V_Si near the interface of SiO2 on the polar faces of 4H-SiC, interface 1: SiO2 on the (0001) Si-polar face of 4H-SiC, site 5.8 Å into the 4H-SiC, 4 C neighbours; HSE06 (remark: one site in one model; one charge is only metastable; this method missed its lab check; includes rebonding); vertical (-3 → -2) level relative to the valence band maximum of 4H-SiC: 2.52 eV; E_relax after vertical transition (-3 → -2): 0.62 eV; total mass-weighted displacement, -2/-3: 5.7 amu^½ Å